When Sc4AuS2 (space group Cmcm) is calculated with DFT (r2SCAN), the ρ is 5.30 g/cm3, the energy above the convex hull of competing phases is 12 meV/atom, the cohesive energy per atom is 5.14 eV atom⁻¹ and the total DOS at the Fermi energy is 0.43 per eV per atom.
When the (11-2) surface of C6O10N10F2 (space group P21/c) is calculated with r2SCAN+rVV10, the surface energy σ is 0.15 J/m^2.
When a (32-51)-oriented surface of Pd12Cu6Ga (space group R-3) is calculated with DFT (r2SCAN), the surface energy σ is 1.48 J/m^2.
We ran DFT (r2SCAN) on Y5BeS4 (space group I4/m) and found that its V/N is 21.5 Å^3/atom.